Simulation summary

Crystal; Space group; System; Theory; Result
MgMn2Pd5; I4/mmm; -; DFT-r2SCAN; "electronic density of states near the Fermi level (within about 0.4 eV) 0.312 states/eV per atom; maximum spin magnetic moment on a single atom 4.200 Bohr magnetons"
NbSe7TeW3; P3m1; P_Se (site 4 of 7), 1/21 substitution; r2SCAN+SOC; electronic density of states near the Fermi level (within about 0.4 eV) 0.253 states/eV per atom
LaMg2Pt2; I4/mmm; Co_Pt, 1/10 substitution; DFT-PBEsol; electronic density of states near the Fermi level (within about 0.4 eV) 0.521 states/eV per atom
Al4MoNbPt2; Pmm2; V_Al^{0} (site 4 of 4), 32-atom host supercell; DFT-r2SCAN; electronic density of states near the Fermi level (within about 0.4 eV) 0.625 states/eV per atom
Bi2MnSc6; P-62m; -; DFT-r2SCAN; electronic density of states near the Fermi level (within about 0.4 eV) 0.706 states/eV per atom
AlGaMg6Pd2; Pmm2; -; DFT-HSE06; electronic density of states near the Fermi level (within about 0.4 eV) 0.311 states/eV per atom
D019 Ir3W; -; Y_W, 25% Y substitution; M06-SX; electronic density of states near the Fermi level (within about 0.4 eV) 0.264 states/eV per atom
MoReS2Te2; P3m1; Nb_Re (site 1 of 2), 1/6 substitution; DFT-r2SCAN; electronic density of states near the Fermi level (within about 0.4 eV) 0.383 states/eV per atom
BiSb4Sc5; Immm; Sn_Sb (site 2 of 2), 12.5% Sn substitution; MS-PBEl; electronic density of states near the Fermi level (within about 0.4 eV) 0.243 states/eV per atom
K2NbO6Sn; Fm-3m; Pb_Sn, 1/4 substitution; HISS; electronic density of states near the Fermi level (within about 0.4 eV) 0.426 states/eV per atom
Ga3Al3N5As; P3m1; -; DFT-r2SCAN; electronic density of states near the Fermi level (within about 0.4 eV) 0.114 states/eV per atom
fluorite-type PtSn2; Fm-3m; Ag substituting for Sn, 1 in 16; DFT-PBEsol; electronic density of states near the Fermi level (within about 0.4 eV) 0.341 states/eV per atom